With r²SCAN, we obtain for the Al10Cu2La(111) surface in No. 69 a surface energy per unit area of 1.00 J/m².
Calculations on the NiAs-type MgSe(10-12) surface with r²SCAN+rVV10 yield a surface energy per unit area of 0.77 J/m².
With r²SCAN, we obtain for the (10-16) surface of Co3Ni2BeGe3 in P63/mmc a surface energy per unit area of 1.46 J/m².
Calculations on the NO3TaTi3(011) surface in No. 25 with r²SCAN yield a surface energy per unit area of 2.19 J/m².
Calculations on the (100) surface of ScZrTi6N8 in Fm-3m with r²SCAN yield a surface energy per unit area of 1.41 J/m².
Calculations on the Bi4PdPt3(11-20) surface in No. 164 with PBEsol yield a surface energy per unit area of 0.81 J/m².
Calculations on the (012) surface of Cs6NaPb5Br18 in P-1 with r²SCAN+rVV10 yield a surface energy per unit area of 0.25 J/m².
Calculations on the (001) surface of Li2B3C2N in Cmcm with r²SCAN yield a surface energy per unit area of 0.80 J/m².